According to r²SCAN, CuLi2P (space group #194) has a density of 3.37 g/cm³, an energy above competing phases of -56 meV/atom, a cohesive energy of 3.24 eV/atom and a states at Fermi level of 0.09 per eV per atom.
According to r²SCAN, NiPTi (space group #62) has a volume of 12 Å³/atom.
According to r²SCAN, half-Heusler LuPdSb has a density of 9.83 g/cm³, an energy above competing phases of -168 meV/atom and a cohesive energy of 4.83 eV/atom.
At the r²SCAN level, orthorhombic LaO3Ti shows a largest atomic moment of 0.55 μB, a magnetisation of 0.00 T, a size of the spin polarisation at Fermi level of 0.0 % and a lead of parallel spins over the best other order of -14 meV per magnetic atom. Experimentally, it has an ordered moment of 0.46 μB (orthorhombic, for Ti). Experimentally, LaO3Ti (phase not stated) has a saturation moment per atom of 0.0014 μB (4.2 K, weak ferromagnet).
According to r²SCAN, Hf2Ho6N7 (space group #225) (remark: 4f moments left out) has a net moment of 0.0 μB/atom.
According to r²SCAN, β-Al12Mg17 has an energy of formation of 0.0 eV/atom. In experiments on it, the formation enthalpy is -110 kJ/mol (α-Mn type).
At the r²SCAN level, Cl6CuZr (space group #5) shows an energy of formation of -1.6 eV/atom.
At the GGA-PBE level, inverse perovskite Ca3NTl shows a volume of 24 Å³/atom.
According to r²SCAN, K2EuIO6 (space group Fm-3m) has a volume of 14 Å³/atom.
At the r²SCAN level, MgS4Ta2 (space group #51) shows a volume of 18 Å³/atom.
At the HSE level, Cl4Cs2Ti (space group #63) shows a calculated least direct gap of 2.68 eV and a density of 3.18 g/cm³.
At the HSE level, Cl2Cs2I2Pb (space group #139) shows a calculated least direct gap of 3.20 eV, a density of 4.19 g/cm³ and an energy above competing phases of -19 meV/atom. Experiment gives it an optical gap of 3.04 eV (direct, exciton absorption subtracted, UV-vis diffuse reflectance).
At the DD-r²SCANH level, K5Na3S4 (space group #121) shows an excess of the least direct gap over the band gap by DD-r2SCANH of 0.10 eV.
According to r²SCAN+rVV10, F5Pd2Rb (space group #74) has a largest atomic moment of 1.36 μB, a magnetisation of 0.00 T and a lead of parallel spins over the best other order of -15 meV per magnetic atom.
At the r²SCAN+rVV10 level, C3Ce2N6 (space group #12) shows a calculated least direct gap of 0.82 eV.
At the r²SCAN level, MgNi11 (space group Cmmm) shows an energy of formation of 0.0 eV/atom.
According to r²SCAN, LiBiO2 (space group Iba2) has an energy above competing phases of -21 meV/atom.
According to r²SCAN, Mg2SnO4 (space group P4122) (gap: G0W0, wavelength: 589, thickness: 500) has a calculated Kane energy of the transition across the least direct gap of 0.17 eV.
At the HSE level, Mg2P2Sr (space group #139) shows a calculated least direct gap of 1.97 eV.
At the r²SCAN level, CeRh3 (space group #221) shows a shear modulus of 76 GPa and a Young's modulus of 200 GPa.
According to r²SCAN, Au3Hg (space group R-3m) has a density of 17.68 g/cm³, an energy above competing phases of 76 meV/atom, a cohesive energy of 2.62 eV/atom and a states at Fermi level of 0.26 per eV per atom.
According to r²SCAN+U, BMnO3 (space group #148) has a shear modulus of 82 GPa and a Young's modulus of 210 GPa.
According to r²SCAN+rVV10, Li5PO (space group Pnma) has a density of 1.69 g/cm³, an energy above competing phases of 39 meV/atom and a cohesive energy of 3.35 eV/atom.
At the r²SCAN+U level, BaCrO4 (space group I41/amd) shows a net moment of 0.0 μB/atom.